First-principles data

r2SCAN+SOC run on Au2Ge4HfZr (P4mm, tetragonal), neutral gold on the hafnium site (AuHf), 32-atom supercell finished: DOS within ~0.4 eV of E_F = 0.382 states/eV per atom
r²SCAN run on In3MgPd3 (R-3m, rhombohedral), neutral vacancy on the palladium sublattice (VPd), 28-atom supercell finished: average nearest-neighbor outward relaxation at the defect site = -0.017 angstrom, largest atomic shift in the host crystal = 0.063 angstrom
PBEsol+DMFT run on Cu3NiTe4 (P-43m, cubic) finished: maximum PM-phase persistent d-shell moment = 0.162 μ_B, maximum equal-time d-shell moment = 1.040 μ_B, quasiparticle mass enhancement = 1.199
BEEF-vdW run on In3La3Rh2 (P31m, trigonal), indium-site cadmium (CdIn), substituted fraction x = 1/9 finished: DOS within ~0.4 eV of E_F = 0.757 states/eV per atom
r²SCAN run on Hf3Ir2Mn (P4/mmm, tetragonal), neutral vacancy on the manganese sublattice (VMn), 24-atom supercell finished: DOS within ~0.4 eV of E_F = 0.450 states/eV per atom
vdW-DF-cx run on Al6Co5Ir (010) (Cmmm, orthorhombic), 6.1 Å thin film (remark: doubtful: it includes the strain energy of another functional's geometry) finished: surface energy = 2.68 J m-2
r²SCAN run on BaLaTe2 (R-3m, rhombohedral), tellurium-site phosphorus (PTe), substituted fraction x = 1/14 finished: unit cell dimension a = 4.714 angstrom, cell parameter along the c axis = 23.63 angstrom, average bond length at the dopant site (6 nearest neighbors) = 3.152 angstrom, ΔV/V (per-atom volumes) = -1.178 %
HISS run on Al2Mo (001) (Cmcm, orthorhombic), 7.3 Å thin film finished: calculated E_gap = 0.00 eV; vs lab value: bulk Al2Mo (phase not stated): band gap 0 eV (metallic, no gap)
r²SCAN run on CCo6Zn2 (P4/mmm, tetragonal) finished: DOS within ~0.4 eV of E_F = 0.835 states/eV per atom, spin polarisation of the electronic states near the Fermi level = -51.77 %, largest atomic spin magnetic moment = 1.881 μ_B
HSE06 run on O8Si3Zr (Cmmm, orthorhombic), neutral vacancy on the oxygen sublattice (VO) (next to 3 Si), 24-atom cell, chemical potentials of the pure elements (remark: doubtful: it includes the strain energy of another functional's geometry) finished: formation enthalpy = 6.34 eV
PBEsol run on C2CrMo2N4Nb3 (Cm, monoclinic) finished: ρ = 8.251 g/cc, mean nearest-neighbor separation = 2.135 angstrom, unit cell dimension a = 12.34 angstrom, b-axis lattice constant = 2.875 angstrom, cell parameter along the c axis = 7.528 angstrom, lattice angle β of the conventional cell = 114.8 degrees
HSE06 run on tetragonal BaMoO4, oxygen-site germanium (GeO), substituted fraction x = 1/16 finished: cell parameter along the c axis = 13.75 angstrom, average distance from the impurity site to its closest neighbour = 2.016 angstrom, ΔV/V (per-atom volumes) = 7.005 %
BEEF-vdW run on Ga2NiSc (001) (Cmcm, orthorhombic), 12.8 Å thin film finished: DOS within ~0.2 eV of E_F = 0.588 states/eV per atom
r2SCAN+D3(BJ) run on Cl4NaOOs (C2/m, monoclinic), 2D slab, 1 monolayer (remark: doubtful) finished: workfunction = 7.08 eV
PBEsol+DMFT run on Co4Fe (P-6m2, hexagonal) finished: maximum PM-phase persistent d-shell moment = 0.992 μ_B, maximum equal-time d-shell moment = 2.069 μ_B
PBEsol run on Sn2Zn (Fm-3m, cubic), zinc-site lithium (LiZn), substituted fraction x = 1/8 (remark: doubtful) finished: energy of substitution = -0.71 eV